compound; symmetry; method; remark; result; lab value
trigonal F6 Gd1 Rb3; P-3m1, No. 164; r2SCAN+rVV10; the magnetic order is undecided; magnetic moment 0.70 μB/atom; -
Sc3Au4Zn2; Amm2; DFT-r2SCAN; -; magnetic moment 0.00 μB/atom; -
V6IrSb; Pm-3; DFT-r2SCAN; -; "density 9.08 g/cm³; energy above competing phases 83 meV/atom; cohesive energy 5.05 eV/atom; states at Fermi level 1.03 per eV per atom"; -
monoclinic Mn5 O8; C2/m, No. 12; DFT-HSE06; -; formation energy -1.81 eV/atom; -
monoclinic Ag1 Br2; C2/m, No. 12; HSEsol; -; calculated band gap 0.30 eV; -
orthorhombic Cd1 Te2 Tl2; Ibam, No. 72; r2SCAN+rVV10; -; magnetic moment 0.00 μB/atom; -
trigonal Be2 F8 Na1 Tl3; P-3m1, No. 164; r2SCAN+rVV10; -; formation energy -2.81 eV/atom; -
LaBO3; Pnma; DFT-PBEsol; -; density 5.42 g/cm³; LaBO3 (high-temperature monoclinic, P21/m): density = 5.06 g/cm³ (directly measured density)